* WSe2 monolayer, one impact of a neutral 15 eV Ar atom, incident along the normal, aimed at a point 0.1 Å from the highest atom, which is Se, on a line that passes 0.10 Å from Se at the top and 1.81 Å from W 1.7 Å below the top, slab at 0 K, at the moment of the greatest force on the projectile: r²SCAN+rVV10 on r²SCAN geometries (remark: not checked against measurements; one trajectory, not a mean) potential energy V (zero for the slab at rest with the projectile far away) 10.30 eV
* rearranged form of amorphous SiO2 with F, one impact of a neutral 50 eV Ar atom, incident at 30° from the normal, on a line that passes 1.24 Å from O 2.6 Å below the top and 1.90 Å from Si 4.0 Å below the top, slab at 0 K, at the moment of the greatest force on the projectile: PBEsol on r²SCAN geometries (remark: not checked against measurements; one trajectory, not a mean; a learned potential made the glass) potential energy V (zero for the slab at rest with the projectile far away) 7.37 eV
* MoS2 monolayer, one impact of a neutral 25 eV Xe atom, incident along the normal, aimed at a point 0.1 Å from the highest Mo atom, on a line that passes 1.77 Å from S at the top and 1.80 Å from S at the top, slab at 0 K, at the moment of the greatest force on the projectile: RPBE on r²SCAN geometries (remark: not checked against measurements; one trajectory, not a mean) potential energy V (zero for the slab at rest with the projectile far away) 11.20 eV
* F/Si(100) at a coverage of 13.5 atoms/nm² (starting from the clean p(2×2) buckled-dimer surface), one impact of a neutral 25 eV H atom, incident along the normal, aimed at a point 0.1 Å from the highest Si atom, on a line that passes 1.30 Å from F 0.8 Å above the top and 1.50 Å from F 0.6 Å above the top, slab at 0 K, at the moment of the greatest force on the projectile: r²SCAN (remark: not checked against measurements; the pseudopotentials make the closest collision's repulsion too low; one trajectory, not a mean) potential energy V (zero for the slab at rest with the projectile far away) 24.22 eV
* NH2- and NH-terminated a-Si3N4 (rearranged structure), one impact of a neutral 25 eV He atom, incident along the normal, aimed at a point 0.1 Å from the highest Si atom, on a line that passes 0.60 Å from H 0.7 Å above the top and 0.66 Å from N at the top, slab at 0 K, at the moment of the greatest force on the projectile: r²SCAN+rVV10 on r²SCAN geometries (remark: not checked against measurements; one trajectory, not a mean; a learned potential made the glass) potential energy V (zero for the slab at rest with the projectile far away) 10.68 eV
* fluorinated (-111) surface of monoclinic HfO2, carrying 18.3 F per nm², after 4.6 exchanges per nm², each of an O for 2 F, one impact of a neutral 50 eV Ar atom, incident along the normal, aimed at a point 0.1 Å from the highest Hf atom, on a line that passes 1.35 Å from F 1.2 Å above the top and 1.67 Å from F 1.0 Å above the top, slab at 0 K, at the moment of the greatest force on the projectile: RPBE on r²SCAN geometries (remark: not checked against measurements; one trajectory, not a mean) potential energy V (zero for the slab at rest with the projectile far away) 34.59 eV
* bare Cu(111) slab, one impact of a neutral 50 eV Ar atom, incident at 55° from the normal, on a line that passes 1.03 Å from Cu at the top and 1.82 Å from Cu at the top, slab at 0 K, at the moment of the greatest force on the projectile: r²SCAN+rVV10 on r²SCAN geometries (remark: not checked against measurements; one trajectory, not a mean) potential energy V (zero for the slab at rest with the projectile far away) 13.42 eV
* Si0.5Ge0.5(100)-(2×1):Cl surface with one Cl bonded to each dimer atom, one impact of a neutral 25 eV Xe atom, incident along the normal, on a line that passes 0.53 Å from Cl 2.0 Å above the top and 1.22 Å from Ge at the top, slab at 0 K, at the moment of the greatest force on the projectile: PBEsol on r²SCAN geometries (remark: not checked against measurements; one trajectory, not a mean) potential energy V (zero for the slab at rest with the projectile far away) 8.34 eV
* clean W(110) dosed with 14.2 F atoms per nm², one impact of a neutral 15 eV Ar atom, incident along the normal, aimed at a point 0.1 Å from the highest atom, which is F, on a line that passes 0.08 Å from F 1.6 Å above the top and 1.37 Å from W at the top, slab at 0 K, at the moment of the greatest force on the projectile: r²SCAN+rVV10 on r²SCAN geometries (remark: not checked against measurements; one trajectory, not a mean) potential energy V (zero for the slab at rest with the projectile far away) 6.29 eV
* bare Ru(0001) slab, one impact of a neutral 5 eV Cl atom, incident along the normal, on a line that passes 0.77 Å from Ru at the top and 1.30 Å from Ru 2.0 Å below the top, slab at 0 K, at the moment of the greatest force on the projectile: RPBE on r²SCAN geometries (remark: not checked against measurements; one trajectory, not a mean) potential energy V (zero for the slab at rest with the projectile far away) 2.67 eV
* bare TiN(100), one impact of a neutral 50 eV Ar atom, incident at 30° from the normal, on a line that passes 0.06 Å from N at the top and 1.98 Å from Ti 0.2 Å below the top, slab at 0 K, at the moment of the greatest force on the projectile: r²SCAN+rVV10 on r²SCAN geometries (remark: not checked against measurements; one trajectory, not a mean) potential energy V (zero for the slab at rest with the projectile far away) 18.25 eV
* WS2 monolayer, one impact of a neutral 25 eV Ar atom, incident along the normal, aimed at a point 0.1 Å from the highest W atom, on a line that passes 1.77 Å from S at the top and 1.80 Å from S at the top, slab at 0 K, at the moment of the greatest force on the projectile: r²SCAN (remark: not checked against measurements; one trajectory, not a mean) potential energy V (zero for the slab at rest with the projectile far away) 18.36 eV
* AlN(0001), with NH2 on three in four of the top Al atoms and NH3 on the rest, one impact of a neutral 25 eV Ar atom, incident along the normal, aimed at a point 0.1 Å from the highest Al atom, on a line that passes 0.75 Å from H 0.6 Å above the top and 0.90 Å from H 0.5 Å above the top, slab at 0 K, at the moment of the greatest force on the projectile: r²SCAN (remark: not checked against measurements; one trajectory, not a mean) potential energy V (zero for the slab at rest with the projectile far away) 8.46 eV
* bare Mo(110) slab, one impact of a neutral 50 eV Ar atom, incident at 55° from the normal, on a line that passes 1.26 Å from Mo at the top and 1.00 Å from Mo at the top, slab at 0 K, at the moment of the greatest force on the projectile: r²SCAN+rVV10 on r²SCAN geometries (remark: not checked against measurements; one trajectory, not a mean) potential energy V (zero for the slab at rest with the projectile far away) 18.68 eV
* free-standing single-layer hexagonal BN, one impact of a neutral 25 eV Xe atom, incident along the normal, on a line that passes 0.71 Å from B at the top and 0.73 Å from N at the top, slab at 0 K, at the moment of the greatest force on the projectile: PBEsol on r²SCAN geometries (remark: not checked against measurements; one trajectory, not a mean) potential energy V (zero for the slab at rest with the projectile far away) 7.22 eV
* amorphous InGaZnO4 with no surface termination, one impact of a neutral 15 eV Ar atom, incident along the normal, on a line that passes 0.86 Å from O 2.0 Å below the top and 1.02 Å from Zn 2.0 Å below the top, slab at 0 K, at the moment of the greatest force on the projectile: r²SCAN+rVV10 on r²SCAN geometries (remark: not checked against measurements; one trajectory, not a mean; a learned potential made the glass) potential energy V (zero for the slab at rest with the projectile far away) 9.04 eV